[PBE] ordered Rb0.5K0.5H in R-3m, rhombohedral, (11-20) slab, 4.1 Å slab: surface formation energy = 0.23 J/m2
[r²SCAN+D3(BJ)] sodium tantalum oxide in R-3, rhombohedral: arithmetic mean of the Voigt and Reuss shear moduli = 46.89 GPa, Hill-averaged Young's modulus = 120.7 GPa, C11 = 236.7 GPa, C12 = 115.6 GPa, C13 = 35.57 GPa, C33 = 106.3 GPa
[PET-OMat-S (machine-learned potential)] YScInN3 in Imm2, orthorhombic, (010) slab, 4.7 Å slab: surface formation energy = 0.82 J/m2
[LDA] niobium monocarbide in F-43m, cubic, (110) slab, 5.1 Å slab: N(E) within ~0.2 eV of EF = 0.614 states/eV per atom
[LAK] Al3PSb2 in Imm2, orthorhombic, (100) slab, 6.3 Å slab: VBM depth below vacuum = 5.33 eV
[LDA] AlBAs2 in R3m, rhombohedral, point defect Va_As^0 (next to 1 Al and 3 B), periodic cell with 28 atoms: mean radial shift ⟨Δr⟩ of the defect's first neighbours (negative if inward) = 0.130 angstrom, maximum atomic displacement in the host lattice = 0.635 angstrom
[LDA] IrPtRh2Ni2Al6 in I4mm, tetragonal: calculated energy band gap = 0.00 eV
[r²SCAN] Ba2PCl in R-3m, rhombohedral, (11-20) slab, 9.2 Å slab: average nearest-neighbor distance ⟨dNN⟩ = 3.075 angstrom, film thickness (nucleus to nucleus) = 6.742 angstrom, minimum interatomic distance = 3.044 angstrom
[mBJ] otavite (CdCO3) in R-3c, B substituting for C, 25% B: max. atomic spin moment ms = 0.327 Bohr magnetons
[PBE] PbSiO4 in Pmn21, orthorhombic, (100) slab, 6.0 Å slab: electron affinity = 7.02 eV
[WC] In3AuSn in Cm, monoclinic, (010) slab, 7.0 Å slab: work function Φ = 4.09 eV
[PBE] BaSb2 in C2/m, monoclinic, (010) slab, 5.1 Å slab: N(E) within ~0.2 eV of EF = 0.668 states/eV per atom